First-principles data

crystal & space group & system & theory & remark & formation enthalpy [eV] \\
\hline
AgGa$_{4}$Zn$_{5}$ & R$\bar{3}$m & neutral missing silver atom, 40-atom supercell, elemental reference states & r2SCAN+SOC & doubtful: it includes the strain energy of another functional's geometry & 0.90 \\
Mg$_{3}$Pd$_{4}$Y & P4/mmm & neutral missing palladium atom, 32-atom supercell, elemental reference states & SCAN & doubtful: it includes the strain energy of another functional's geometry & 1.52 \\
F$_{5}$Li$_{2}$Mn & C2/c & neutral missing fluorine atom (next to 2 Li and 1 Mn), 32-atom supercell, elemental reference states & HSE06 & - & 3.55 \\
Co$_{8}$Ta & I4/mmm & neutral missing cobalt atom (next to 11 Co and 1 Ta), 27-atom host supercell, Ta-rich regime & r2SCAN & - & 1.65 \\
O$_{2}$PdRa & Cmcm & neutral missing palladium atom, 32-atom supercell, elemental reference states & LDA & doubtful: it includes the strain energy of another functional's geometry & 1.04 \\
Pt$_{2}$S$_{2}$SeTe & P2/m & neutral platinum on the tellurium site, 24-atom supercell, elemental reference states & PET-OMat-S (machine-learned potential) & doubtful: it includes the strain energy of another functional's geometry & 1.07 \\
Rh$_{2}$SnY & P6$_{3}$/mmc & neutral rhodium on the yttrium site, 32-atom supercell, elemental reference states & r2SCAN & - & 2.94 \\
Bi$_{2}$In$_{5}$Te & Fmm2 & neutral missing indium atom (next to 4 In and 1 Te), 32-atom supercell, elemental reference states & PBEsol & - & 0.38 \\
MgNi2In & P4/mmm & neutral Mg-on-Ni antisite, 32-atom cell, from the pure elements & HSE06 & doubtful: it includes the strain energy of another functional's geometry & 0.79 \\
Ni$_{8}$Ru & I4/mmm & neutral ruthenium on the nickel site (next to 11 Ni and 1 Ru), 27-atom host supercell, Ni-rich regime & r2SCAN+rVV10 & - & 0.21 \\
AsB$_{3}$NP & Cm & neutral nitrogen on the arsenic site, 24-atom supercell, elemental reference states & r2SCAN+rVV10 & doubtful: it includes the strain energy of another functional's geometry & -0.66 \\
Au$_{5}$SnY$_{6}$ & Cmmm & neutral native yttrium interstitial, 36-atom supercell, elemental reference states & PBEsol & - & 2.48 \\
Ga$_{2}$Na$_{2}$O$_{2}$SSe & Pm & neutral sulfur on the selenium site, 32-atom supercell, elemental reference states & PBEsol & - & -0.37 \\
MgO$_{6}$Sn$_{4}$Zn & - & neutral magnesium on the tin site (site 3 of 4) in a sheet, 36-atom supercell, elemental reference states & r2SCAN+D3(BJ) & - & -2.28 \\
O$_{12}$TaTi$_{5}$ & C2/m & neutral missing oxygen atom (site 2 of 5), 36-atom supercell, elemental reference states & PBEsol & - & 5.63 \\
CaMgSr$_{14}$ & P4/mmm & neutral missing strontium atom (site 4 of 5), 32-atom supercell, elemental reference states & r2SCAN+SOC & doubtful: it includes the strain energy of another functional's geometry & 1.21 \\